Simulation summary

An O atom (neighbours Ga at 1.92 Å (which has 4 O), Zn at 1.97 Å (4 O), Zn at 2.01 Å (4 O), In at 2.26 Å (6 O); 2.45 Å from the defect) at an O vacancy holding one H (charge -1; as H on metal; the missing O was bonded to 1 In and 2 Zn; nearest metals Zn at 1.2 Å, In at 1.9 Å, Zn at 2.1 Å, Ga at 3.1 Å and Zn at 3.7 Å) in a-InGaZnO4 at a low density of 5.53 g/cm³ was studied in HSE06 ΔSCF on r2SCAN geometries (remark: not checked against measurements; a learned potential made the glass; metals trap two of the electrons, and in HSE06 such forms are almost never as stable as charge +1; includes a lasting rearrangement of the glass; without the cell's charged background, about 0.2 eV higher per unit of positive charge), where its ΔBE(O 1s) relative to the O mean in the defect-free film equals -0.32 eV.

O incorporated on the N sublattice in wurtzite AlN (charge -1, atom: O with 3 Al at 1.74 to 1.83 Å, part of the defect) was studied in r2SCAN ΔSCF (remark: such values missed their lab check), where its O 1s BE shift referenced to the oxygen-on-nitrogen defect with charge +1 equals -3.47 eV, its O 1s initial-state CLS vs. O_N (q = +1) equals -3.43 eV and its final-state component of the O 1s CLS (vs. O_N with q = +1) equals -0.04 eV.

An O atom (bonded to 2 Si at 1.63 Å with an angle of 135°; 4.8 Å from the defect's centre; 4.0 Å into the amorphous SiO2 from the interface) at an O vacancy (charge 0; 3.5 Å into the amorphous SiO2 from the interface) in a stack of monoclinic HfO2(001) film on an amorphous SiO2 substrate was studied in HSE06 ΔSCF (remark: atoms' shifts narrowly missed their lab check; one small model of the interface; includes this model's interface dipole), where its ΔBE of O 1s (reference: mean line inside monoclinic HfO2, defect absent) equals 1.76 eV.

An O atom (bonded to H and C, and to Ru of the surface; donating an H bond to O) of intact adsorbed iPrOH on Ru(0001), with a quarter layer of O in hcp hollows (2×2) (coverage 0.99 per nm²) was studied in r2SCAN ΔSCF on r2SCAN+rVV10 geometries (remark: not checked against measurements), where its core-level O 1s binding-energy shift (relative to O bonded to H and C in gaseous iPrOH, after adding the adsorbate-free surface's work function) equals -0.34 eV, its initial-state part of the O 1s shift (relative to O bonded to H and C in gaseous iPrOH, after adding the adsorbate-free surface's work function) equals 2.52 eV and its final-state (screening) part of the O 1s shift (relative to O bonded to H and C in gaseous iPrOH, after adding the adsorbate-free surface's work function) equals -2.86 eV.

Within HSE06 ΔSCF, an O atom (bonded to 3 Al at 1.76 to 1.88 Å; 4.9 Å into the amorphous Al2O3 from the interface) in a stack of orthorhombic Hf0.5Zr0.5O2(100)/amorphous Al2O3 stack (remark: atoms' shifts narrowly missed their lab check; one small model of the interface; the alloy is an ordered stand-in; includes this model's interface dipole) is found to have a ΔBE(O 1s) vs. the o-Hf0.5Zr0.5O2 interior mean of 0.31 eV.

Within HSE06 ΔSCF, an O atom (bonded to 2 Al at 1.81 to 1.90 Å and 1 Ga at 1.87 Å; 2.7 Å from the defect's centre; 0.8 Å into the amorphous Al2O3 from the interface at the Ga face (0001) of GaN) at an O vacancy (charge 0; 0.8 Å into the amorphous Al2O3 from the interface at the Ga face (0001) of GaN) in a stack of Al2O3 film on the GaN(0001) substrate (remark: atoms' shifts narrowly missed their lab check; one small model of the interface; the glass has partly ordered) is found to have a ΔBE(O 1s) vs. the interior mean of defect-free amorphous Al2O3 of -0.84 eV.

Within PBEsol ΔSCF on r2SCAN geometries, C on Al's site next to Ga on Al's site in α-Al2O3 [R-3c] (charge +1, atom: O with 1 C at 1.30 Å and 1 Al at 2.00 Å, 1.3 Å from the defect) (remark: such values missed their lab check) is found to have a binding-energy shift of the O 1s photoemission peak from its position in the defect-free material of 2.62 eV.

Within HSE06 ΔSCF on r2SCAN geometries, an O atom (neighbours Ga at 1.93 Å (which has 4 O), Ga at 1.96 Å (3 O), Ga at 2.01 Å (4 O), In at 2.41 Å (5 O); 2.36 Å from the defect) at an O vacancy (charge 0; the missing O was bonded to 3 Ga; nearest metals Ga at 1.4 Å, Ga at 1.7 Å, Ga at 2.1 Å, Ga at 3.5 Å and Ga at 3.5 Å) in amorphous 1:3:2 indium-gallium-zinc oxide (remark: not checked against measurements; a learned potential made the glass) is found to have a ΔBE(O 1s) relative to the O mean in the defect-free film of 0.86 eV.

As on Si's site next to Ge on Si's site in α-quartz SiO2 [P3221] (charge +1, atom: O with 1 As at 1.68 Å and 1 Ge at 1.80 Å, 1.7 Å from the defect) was studied in HSE06 ΔSCF on r2SCAN geometries (remark: such values missed their lab check), where its binding-energy shift of the O 1s photoemission peak from its position in the defect-free material equals 1.90 eV.

An O atom (neighbours In at 2.17 Å (which has 4 O), In at 2.20 Å (6 O), In at 2.21 Å (5 O), In at 2.42 Å (5 O); 2.63 Å from the defect) at an O vacancy (charge 0; the missing O was bonded to 3 In; nearest metals In at 1.8 Å, In at 2.2 Å, In at 2.3 Å, In at 2.8 Å and Ga at 3.8 Å) in amorphous In-Ga oxide (In:Ga = 3:1) was studied in LAK ΔSCF on r2SCAN geometries (remark: not checked against measurements; a learned potential made the glass), where its ΔBE(O 1s) relative to the O mean in the defect-free film equals -0.07 eV.

Within HSE06 ΔSCF on r2SCAN geometries, Mg incorporated on the Zr sublattice neighboring C incorporated on the O sublattice in monoclinic ZrO2 [P2_1/c] (charge +2, on the O site with 3 Zr at 2.05 to 2.16 Å, atom: O with 1 C at 1.31 Å, 1 Mg at 2.22 Å and 2 Zr at 2.47 to 2.65 Å, 1.3 Å from the defect) (remark: such values missed their lab check) is found to have an O 1s XPS chemical shift vs. the equivalent site in the defect-free crystal of 2.87 eV and an O 1s BE shift referenced to the mean over O sites in the pristine host of 2.62 eV.

C incorporated on the O sublattice in cassiterite (SnO2) (charge +4, atom: O with 1 C at 1.43 Å and 2 Sn at 2.10 to 2.29 Å, 1.4 Å from the defect) was studied in r2SCAN ΔSCF (remark: such values missed their lab check; metastable, as the same atoms form a lower defect; a lower, rearranged state exists), where its binding-energy shift of the O 1s photoemission peak from its position in the defect-free material equals 3.23 eV, its O 1s initial-state CLS vs. defect-free bulk equals 3.30 eV and its final-state relaxation contribution to the O 1s BE shift from the perfect-lattice value equals -0.07 eV.

Within r2SCAN ΔSCF on HSE06 geometries, an O atom (bonded to 2 Si at 1.63 to 1.65 Å with an angle of 132°; 3.3 Å from the defect's centre; 1.7 Å into the amorphous SiO2 from the interface) at an O vacancy (charge 0; 0.4 Å into the Si from the interface) in a stack of SiO2 on (001) silicon (model 3) (remark: atoms' shifts narrowly missed their lab check; one small model of the interface) is found to have a ΔBE(O 1s) vs. the interior mean of defect-free amorphous SiO2 of -0.75 eV.

Mg incorporated on the Zn sublattice neighboring Li incorporated on the Zn sublattice in wurtzite ZnO (charge -1, atom: O with 1 Mg at 1.92 Å, 2 Zn at 1.92 Å and 1 Li at 1.98 Å, 1.9 Å from the defect) was studied in HSE06 ΔSCF on r2SCAN geometries (remark: such values missed their lab check), where its binding-energy shift of the O 1s photoemission peak from its position in the defect-free material equals -1.16 eV.

Within RPBE ΔSCF on r2SCAN+rVV10 geometries, an O atom (in CO; bonded to C) of reacted Cr(CO)6 (split into C5CrO5 (on Cu) and CO (on Cu)) on clean Cu(111) (surface coverage 1.14 nm⁻²) (remark: not checked against measurements; other products may be lower) is found to have an O 1s binding energy shift relative to O bonded to C in gas-phase Cr(CO)6 (work function of the adsorbate-free surface added) of -2.46 eV.

An O-site vacancy neighboring an O-site vacancy in cubic Sc2O3 (charge 0, atom: O with 4 Sc at 2.10 to 2.15 Å, 2.7 Å from the defect) was studied in HSE06 ΔSCF on r2SCAN geometries (remark: such values missed their lab check), where its binding-energy shift of the O 1s photoemission peak from its position in the defect-free material equals -0.05 eV.

Within LAK ΔSCF on r2SCAN geometries, an O atom (of a hydroxyl; neighbours Zn at 2.03 Å (which has 4 O), In at 2.20 Å (6 O); H at 0.985 Å; 0.99 Å from the defect) at interstitial H (charge -1; as a hydroxyl; nearest metals Zn at 2.4 Å, In at 2.4 Å, In at 2.8 Å, Zn at 3.0 Å and In at 3.0 Å) in amorphous indium-zinc oxide (1:2 In:Zn) (remark: a learned potential made the glass; it may ionize in a larger cell; metals trap two of the electrons, and in HSE06 such forms are almost never as stable as charge +1; without the cell's charged background, about 0.2 eV higher per unit of positive charge) is found to have a ΔBE(O 1s) relative to the O mean in the defect-free film of 0.70 eV.

Within HSE06 ΔSCF on r2SCAN geometries, an O atom (neighbours In at 2.10 Å (which has 5 O), In at 2.13 Å (5 O), In at 2.14 Å (5 O), Zn at 2.41 Å (5 O); 2.88 Å from the defect) at an O vacancy holding one H (charge +1; as H on metal; the missing O was bonded to 4 In; nearest metals In at 2.0 Å, In at 2.2 Å, In at 2.8 Å, In at 3.0 Å and In at 3.6 Å) in amorphous In-Zn oxide (In:Zn = 5:1) (remark: not checked against measurements; a learned potential made the glass; without the cell's charged background, about 0.2 eV higher per unit of positive charge) is found to have a ΔBE(O 1s) relative to the O mean in the defect-free film of 0.15 eV.

An O atom (in O2; bonded to O, and to N of the surface) of reacted O3 (split into O (on Si) and O2 (on N and Si)) on clean β-Si3N4(0001) surface (surface coverage 0.67 nm⁻²) was studied in PBEsol ΔSCF on r2SCAN+rVV10 geometries (remark: not checked against measurements; the surface is metastable, as it has a lower form; other products may be lower; less sure, as electrons probably drifted into a level that the hole pulls down), where its O 1s core-level shift (CLS) from O bonded to O in the free O3 molecule equals -3.05 eV.

An O atom (in H2HfO2; bonded to H and Hf) of the adsorbed product of the step O-H* + O-Hf(OH)3* → (O)2Hf(OH)2* + H2O (earlier: HfCl4 binds at O-H and loses Cl as HCl, then H2O replaces the grafted group's Cl with OH, releasing HCl (three times)) on surface-hydroxylated m-HfO2(-111) (2.3 OH_t and 2.3 OH_br per nm²) (surface coverage 0.76 nm⁻²) was studied in HSE06 ΔSCF on r2SCAN+rVV10 geometries (remark: not checked against measurements; the product may have lower forms), where its O 1s core-level shift with respect to O bound to 2 H atoms in gaseous H2O equals -2.74 eV.

An O atom (bonded to 3 Hf at 2.10 to 2.12 Å; 5.2 Å into the amorphous HfO2 from the interface) in a stack of HfO2/InP(001) stack (In-terminated substrate) was studied in PBEsol ΔSCF on HSE06 geometries (remark: atoms' shifts narrowly missed their lab check; one small model of the interface), where its O 1s binding energy shift relative to the average inside the amorphous HfO2 equals 0.41 eV, its initial-state ΔBE(O 1s) vs. mean line in the a-HfO2 interior equals 0.41 eV and its final-state contribution to the O 1s core-level shift relative to the mean line inside the amorphous HfO2 equals 0.00 eV.

An O atom (bonded to 2 Si at 1.61 to 1.62 Å with an angle of 136°; 5.2 Å into the amorphous SiO2 from the interface) in a stack of SiO2 on diamond(111) was studied in HSE06 ΔSCF (remark: atoms' shifts narrowly missed their lab check; one small model of the interface), where its O 1s binding energy shift relative to the average inside the amorphous SiO2 equals -0.11 eV.

Within LAK ΔSCF on r2SCAN geometries, an O atom (neighbours Ga at 1.90 Å (which has 4 O), In at 2.06 Å (4 O), In at 2.14 Å (6 O); 2.94 Å from the defect) at an O vacancy holding one H (charge +1; as H on metal; the missing O was bonded to 1 In, 1 Ga and 1 Zn; nearest metals Ga at 1.8 Å, In at 2.3 Å, Zn at 2.6 Å, Ga at 3.3 Å and Zn at 3.5 Å) in amorphous 2:1:1 indium-gallium-zinc oxide (remark: not checked against measurements; a learned potential made the glass; without the cell's charged background, about 0.2 eV higher per unit of positive charge) is found to have a ΔBE(O 1s) relative to the O mean in the defect-free film of 0.12 eV.

Within HSE06 ΔSCF on r2SCAN geometries, an O atom (neighbours Ga at 1.82 Å (which has 4 O), In at 2.09 Å (5 O), In at 2.13 Å (5 O); 2.74 Å from the defect) at an O vacancy (charge +2; the missing O was bonded to 1 In and 2 Ga; nearest metals In at 2.2 Å, Ga at 3.0 Å, Ga at 3.0 Å, Zn at 3.1 Å and Ga at 3.4 Å) in amorphous In-Ga-Zn oxide (In:Ga:Zn = 1:1:2) (remark: not checked against measurements; a learned potential made the glass; without the cell's charged background, about 0.2 eV higher per unit of positive charge) is found to have a ΔBE(O 1s) relative to the O mean in the defect-free film of 0.07 eV.

Within RPBE ΔSCF on r2SCAN+rVV10 geometries, an O atom (bonded to N, and to Ti of the surface) of intact adsorbed NO on clean C54 TiSi2(001) surface (surface coverage 0.64 nm⁻²) (remark: not checked against measurements; the thin slab distorts; the surface is metastable, as it has a lower form; at best metastable, as a reacted form is lower) is found to have a ΔBE(O 1s) vs. O bonded to 2 H in gas-phase H2O, after adding the work function Φ of the adsorbate-free surface of -5.36 eV.

An O atom (bonded to 2 Hf at 2.08 to 2.14 Å and 1 Ti at 2.08 Å; 2.5 Å from the defect's centre; 2.0 Å into the monoclinic HfO2(010) from the electrode's outer plane) at an O vacancy (2.0 Å into the monoclinic HfO2(010) from the electrode's outer plane) in a stack of TiN(001)/m-HfO2(010)/TiN(001) stack with 3.7 extra O atoms per nm² was studied in PBEsol ΔSCF on r2SCAN geometries (remark: atoms' shifts narrowly missed their lab check; one small model of the interface; a lower structure may be missing), where its defect-induced shift in the O 1s binding energy of the same atom equals 0.11 eV, its O 1s core-level shift in the initial-state approximation, with respect to the same atom in the absence of the defect equals 0.10 eV and its final-state component of the O 1s CLS vs. the same atom in the defect-free cell equals 0.01 eV.

An O atom (neighbours Ga at 1.97 Å (which has 3 O), Zn at 2.01 Å (4 O), In at 2.15 Å (4 O), In at 2.32 Å (6 O); 2.5 Å from the defect) at an O vacancy (charge 0; the missing O was bonded to 1 In, 1 Ga and 1 Zn; nearest metals Ga at 1.5 Å, Zn at 1.6 Å, In at 2.2 Å, Zn at 3.3 Å and Zn at 3.4 Å) in amorphous 2:1:2 indium-gallium-zinc oxide was studied in LAK ΔSCF on r2SCAN geometries (remark: not checked against measurements; a learned potential made the glass), where its ΔBE(O 1s) relative to the O mean in the defect-free film equals 0.11 eV.

An O atom (of a hydroxyl; neighbours Zn at 2.12 Å (which has 4 O), In at 2.19 Å (5 O), In at 2.20 Å (6 O); H at 0.982 Å; 0.98 Å from the defect) at interstitial H (charge +1; as a hydroxyl; nearest metals In at 2.5 Å, In at 2.6 Å, Zn at 2.8 Å, In at 3.1 Å and Ga at 3.3 Å) in amorphous In-Ga-Zn oxide (In:Ga:Zn = 10:1:1) was studied in r2SCAN ΔSCF (remark: a learned potential made the glass; without the cell's charged background, about 0.2 eV higher per unit of positive charge), where its ΔBE(O 1s) relative to the O mean in the defect-free film equals 2.22 eV.

An O atom (of a hydroxyl; neighbours Zn at 2.02 Å (which has 4 O), Zn at 2.05 Å (5 O); H at 0.971 Å; 0.97 Å from the defect) at an O vacancy holding two H (charge +2; as one H on metal and a hydroxyl; the missing O was bonded to 1 Ga and 3 Zn; nearest metals Ga at 1.9 Å, Zn at 1.9 Å, Zn at 2.1 Å, Zn at 2.8 Å and Zn at 3.3 Å) in amorphous gallium-zinc oxide (1:2 Ga:Zn) was studied in HSE06 ΔSCF on r2SCAN geometries (remark: a learned potential made the glass; without the cell's charged background, about 0.2 eV higher per unit of positive charge), where its ΔBE(O 1s) relative to the O mean in the defect-free film equals 0.81 eV.

Within r2SCAN ΔSCF, an O atom (neighbours Zn at 1.88 Å (which has 3 O), Zn at 2.05 Å (4 O), Zn at 2.06 Å (4 O), In at 2.19 Å (6 O); 3.36 Å from the defect) at an O vacancy holding one H (charge +1; as H on metal; the missing O was bonded to 1 In and 3 Zn; nearest metals Zn at 1.9 Å, Zn at 1.9 Å, Zn at 2.5 Å, In at 2.7 Å and In at 3.3 Å) in amorphous indium-zinc oxide (1:3 In:Zn) (remark: not checked against measurements; a learned potential made the glass; the structure isn't a minimum in HSE06; without the cell's charged background, about 0.2 eV higher per unit of positive charge) is found to have a ΔBE(O 1s) relative to the O mean in the defect-free film of 0.56 eV.

Within PBEsol ΔSCF on HSE06 geometries, an O atom (bonded to 4 Al at 1.76 to 2.28 Å; 6.3 Å into the amorphous Al2O3 from the interface) in a stack of Al2O3 film on a cation-terminated (001) In0.5Ga0.5As substrate (remark: atoms' shifts narrowly missed their lab check; one small model of the interface; the alloy is an ordered stand-in) is found to have an O 1s binding energy shift relative to the average inside the amorphous Al2O3 of -0.35 eV, an initial-state ΔBE(O 1s) vs. mean line in the a-Al2O3 interior of -0.19 eV and a final-state contribution to the O 1s core-level shift relative to the mean line inside the amorphous Al2O3 of -0.16 eV.

Within PBEsol ΔSCF on r2SCAN+rVV10 geometries, an O atom (bonded to C, and to Ti of the surface; one of 2 alike) of intact adsorbed CO2 on clean TiN(100) (surface coverage 0.86 nm⁻²) (remark: not checked against measurements) is found to have an O 1s binding energy shift relative to O bonded to C in gas-phase CO2 (work function of the adsorbate-free surface added) of -7.07 eV.